Calculated properties

LDA predicts that CaCAs$_{2}$ [R-3m, #166] has a volume of 28.1 Å³/atom.
PBEsol gives Ag$_{2}$CdSnS$_{3}$Se [Cm, #8] (remark: without LO-TO splitting) a top optical phonon of 323 cm-1.